Calculated properties

| Compound | System | Theory | Remark | Result |
|---|---|---|---|---|
| reaction Rh(acac)(cod)* + O* → Rh(CH3C(O)CHC(CH2)O)(cod)* + OH* on Rh(111) precovered with 7.6 O per nm² | 1.57 nm² cell, acac: acetylacetonate, cod: 1,5-cyclooctadiene | harmonic transition-state theory on rev-vdW-DF2 | this method missed its lab check on clean surfaces' barriers; the layer rearranges into a higher form than its reference, and a lower one may exist; the layer has a lower arrangement that the search missed; the search may have missed a lower arrangement of the layer; may be too fast, as any rise to the separated fragments isn't counted | log10 of the site-normalized forward rate constant in s⁻¹ at unit coverages, 200 °C -0.2; log10 of the site-normalized forward rate constant in s⁻¹ at unit coverages, 300 °C 2.1; log10 of the site-normalized forward rate constant in s⁻¹ at unit coverages, 400 °C 3.6 |
| the reaction Mo(N(CH3)2)4* → Mo(N(CH3)2)3* + N(CH3)2* on Mo(321) precovered with 3.0 N(CH3)2 per nm² | 1.67 nm² cell | harmonic transition-state theory on RPBE//rev-vdW-DF2 | may be too fast, as any rise to the separated fragments isn't counted; the reactant is unbound in this method, so this means little | log10(kf/s⁻¹) at 200 °C 9.9; log10(kf/s⁻¹) at 300 °C 10.5; log10(kf/s⁻¹) at 400 °C 10.9 |
| reaction Ru(EtCp)(dmpd)* + O* → Ru(EtCp)* + CH3C(CH2)CHC(CH3)CH2O* on Ru(0001) precovered with 5.0 O per nm² | 1.59 nm² cell, dmpd: 2,4-dimethylpentadienyl | harmonic transition-state theory on RPBE//rev-vdW-DF2 | the path may rise further; only an estimate, as no saddle converged; may be too fast, as any rise to the separated fragments isn't counted | log10 of the site-normalized forward rate constant in s⁻¹ at unit coverages, 200 °C -12.6; log10 of the site-normalized forward rate constant in s⁻¹ at unit coverages, 300 °C -8.2; log10 of the site-normalized forward rate constant in s⁻¹ at unit coverages, 400 °C -5.0 |
| reaction Ir(C2H4)2(acac)* → Ir(C2H4)(acac)* + C2H4* on Ir(111) precovered with 5.6 NH per nm² | 1.61 nm² cell, acac: acetylacetonate | harmonic transition-state theory on RPBE//rev-vdW-DF2 | the layer has a lower arrangement that the search missed; the layer rearranges into a higher form than its reference, and a lower one may exist; the search may have missed a lower arrangement of the layer; may be too fast, as any rise to the separated fragments isn't counted; the reactant is unbound in this method, so this means little | log10(kf/s⁻¹) at 200 °C 6.8; log10(kf/s⁻¹) at 300 °C 8.2; log10(kf/s⁻¹) at 400 °C 9.2 |
| reaction of adsorbed MoBr4 with adsorbed SiCl3 to adsorbed MoBr3 and adsorbed SiBrCl3 on Si-terminated hexagonal MoSi2(10-11) | - | harmonic transition-state theory on optB88-vdW//rev-vdW-DF2 | the same calculation in rev-vdW-DF2 missed its lab check on barriers; the surface itself rearranges | log10 of the site-normalized forward rate constant in s⁻¹ at unit coverages, 200 °C -5.4; log10 of the site-normalized forward rate constant in s⁻¹ at unit coverages, 300 °C -2.2; log10 of the site-normalized forward rate constant in s⁻¹ at unit coverages, 400 °C 0.0; 300 °C reverse rate constant per site at unit coverages, log10(k/s⁻¹) -0.1 |